Simulation summary

We ran PBEsol on Fe1 Mn1 Pd3 Pt3 (P2/m, #10) and found that its electronic density of states near the Fermi level (within about 0.2 eV) is 0.786 states/eV per atom, its degree of spin polarisation around E_F is -2.34 % and its largest atomic spin magnetic moment is 3.733 μ_B.